Simulation summary

subsurface interstitial P under the Pt(111) surface, 2.1 P atoms/nm², most stable site 2.15 to 4.3 Å deep by rev-vdW-DF2 (remark: a whole plane shifted sideways, so it may depend on the slab's size) → height of P above the clean surface's top atoms -2.78 Å, distance from P to the nearest Pt 2.18 Å, Bader charge of P 0.67 e